Calculated properties

At the rSCAN level, BaPbCa2SbBiS in I4mm (remark: doubtful: the cell and its end members may not have kept one structure) shows an energy of mixing from Ba2Ca2SbBiS and Pb2Ca2SbBiS in the I4mm structure of -15.40 meV/atom.